Cd3SbI3 [Pm] by r2SCAN+rVV10 => mass density 5.01 g/cm3, E$_{hull}$ (compound itself excluded from the hull) 35 meV/atom, cohesive energy 2.04 eV/atom
LiPHF5 [P1] by r2SCAN => mass density 2.57 g/cm3, E$_{hull}$ (compound itself excluded from the hull) 29 meV/atom, cohesive energy 3.97 eV/atom
Hg$_2$Na$_3$Pb$_2$Tm [P4/mmm] by r2SCAN => mass density 8.35 g/cm3, DOS at the Fermi level 0.415 per eV per atom
AlSeSi [R$\bar{3}$m] by r2SCAN+rVV10 => mass density 3.17 g/cm3, cohesive energy 4.32 eV/atom
Cl$_4$GeSn [Amm2] by r2SCAN+rVV10 => mass density 2.72 g/cm3, E$_{hull}$ (compound itself excluded from the hull) 166 meV/atom, cohesive energy 3.05 eV/atom
Na$_2$O$_9$ThTi$_3$ [P2$_1$/c] by r2SCAN => mass density 5.56 g/cm3, E$_{hull}$ (compound itself excluded from the hull) 17 meV/atom, cohesive energy 6.43 eV/atom
Bi$_2$O$_6$SrTe [Cmc2$_1$] by r2SCAN => mass density 7.55 g/cm3, E$_{hull}$ (compound itself excluded from the hull) 23 meV/atom, cohesive energy 4.24 eV/atom
O$_4$ScTa [Cmmm] by PBEsol => mass density 6.81 g/cm3